DFT results

With LDA, we obtain for CaAsP2 [C2/m] (remark: doubtful: it includes the strain energy of another functional's geometry) an excess enthalpy over a mechanical mixture of C2/m CaAs3 and C2/m CaP3 of 38.16 meV atom⁻¹.